First-principles data

ordered Cu2Cd0.5Hg0.5SiO4 (Pm)
functional: GGA-PBEsol
energy of mixing from Cu2HgSiO4 and Cu2CdSiO4 in the Pmn21 structure: -0.506 meV/atom